At the PET-MAD-S 1.6 (machine-learned potential) level, CaHOAt (space group C2/m) shows a volume of 23 Å³/atom.
At the optB86b-vdW level, Ga2AlPTe3 (space group Cm, #8) (remark: doubtful: it includes the strain energy of another functional's geometry) shows a formation energy of -0.3 eV/atom.
At the r2SCAN level, Ir3PtSi4 (space group P4/mmm, #123) shows a density of states within about 0.2 eV of the Fermi level of 0.509 states/eV per atom.
At the HSE06 level, Ba2CrNbS6 (space group Fm-3m, #225) (remark: not the ground state) shows a formation energy of -1.5 eV/atom.
According to HSE06, Zn2Al (space group Cmmm, #65) has a volume of 16 Å³/atom.
According to RS-DDH, InGa3P2As2 (space group P3m1) (at 1 GPa) has a calculated smallest direct gap of 1.268 eV.
According to r2SCAN, WNi2Au (space group P4/mmm) (on the lattice of WNi2Cu) has a resistivity from phonons at 300 K (in the basal plane) of 7.477 μΩ cm, a resistivity from phonons at 300 K (along c) of 8.571 μΩ cm, an electron-phonon coupling constant λ of 0.272 and an electrons' mean free path at 300 K of 12.84 nm.
At the HSE06 level, Si2GeS6 (space group Fdd2) (remark: doubtful: it includes the strain energy of another functional's geometry) shows an energy of mixing from GeS2 and SiS2 in the Fdd2 structure of -3.023 meV/atom.
According to LDA, NiRhF6 (space group R-3, #148) (-2.4% biaxial strain parallel to (0001)) has a net magnetic moment of 0.3 μB/atom.
At the PET-MAD-S 1.6 (machine-learned potential) level, Co2SbAsTe2 (space group P2_1, #4) shows a lowest optical phonon at the zone centre (negative if imaginary) of 96.66 cm⁻¹.
According to WC, TlPbTeBr (space group R3m, #160) (in the unit cell of TlPbTeCl) has a calculated band gap of 0.8 eV.
According to HSE03, LaC (space group I4/mmm, #139) (remark: doubtful: the average over energy may be far from the value at the Fermi level itself, and can even change the other way) has a density of states within about 0.4 eV of the Fermi level of 0.322 states/eV per atom.
At the PBEsol+D3(BJ) level, Rb2AuCuSe2 (space group C2/m) shows a mean electron effective mass of 0.33 m_e.
According to HSE06, Mg2NaAlTe4 (space group I-42m, #121) has a calculated band gap of 3.0 eV.
At the PET-OMat-S (machine-learned potential) level, Fe5Pt (space group Cmmm, #65) shows a bulk modulus of 156 GPa.
At the r2SCAN level, TaNi2Ga (space group Fm-3m) (on the lattice of HfNi2Ga) shows a density of states within about 0.2 eV of the Fermi level of 0.532 states/eV per atom, a mean Fermi velocity of 3.931 10⁵ m/s and a largest spin moment on one atom of 0.000 μB.